Formula & Space group & Case & Method & Result \\
\hline
L12 TiPt$_3$ & Pm$\bar{3}$m, no. 221 & yttrium-for-titanium substitution (Y$_{\mathrm{Ti}}$), sublattice concentration 1/8 & optB88-vdW & electronic DOS in a window of about ±0.4 eV centered on the Fermi energy 0.564 states/eV per atom \\
Zn$_3$GaO$_4$ & I$\bar{4}$2m, no. 121 & neutral zinc antisite on the gallium site (Zn$_{\mathrm{Ga}}$), calculated in a cell of 32 atoms & BEEF-vdW & electronic DOS in a window of about ±0.4 eV centered on the Fermi energy 0.089 states/eV per atom \\
K3Pt2O4 & Cmcm & - & PBEsol & electronic DOS in a window of about ±0.4 eV centered on the Fermi energy 0.489 states/eV per atom \\
NbAu2 & P6/mmm & Co substituting for Nb, 1 in 9 & PBEsol & electronic DOS in a window of about ±0.4 eV centered on the Fermi energy 0.486 states/eV per atom; spin polarization around the Fermi energy -12.30 %; highest spin moment of any atom 1.725 Bohr magnetons \\